DFT results

1. α-cristobalite SiO2(101) with 4.9 single silanols per nm², band of the C-C stretch of CH bonded to two C and Ru (mixed with the bend of CH bonded to two C and Ru; the lower in wavenumber of 2 such; 2 modes per cell) at the reacting site before the step O-Ru(EtCp)* + N2H4 → O-Ru(NHNH2)* + EtCpH (earlier: Ru(EtCp)(dmpd) binds at O-H and loses dmpd as Hdmpd; dmpd = 2,4-dimethylpentadienyl), 1.6 nm² cell: r²SCAN+rVV10 (remark: such values missed their lab check in r2SCAN+rVV10) harmonic wavenumber (intensity-weighted mean) 1381 cm-1, harmonic wavenumber with D in place of H 1338 cm-1